First-principles data

Task: estimate the HSE06 hybrid DFT result for ordered Sc₀.₈In₀.₂N (R-3m, No. 166).
Answer: theoretical largest gap near E_F 1.480 eV and theoretical HOMO-LUMO gap 1.480 eV

Task: estimate the HSEsol result for zincblende MgO.
Answer: theoretical largest gap near E_F 4.990 eV and theoretical HOMO-LUMO gap 4.990 eV
Experiment gives MgO (rocksalt, Fm-3m) a band gap of 7.5 eV (direct).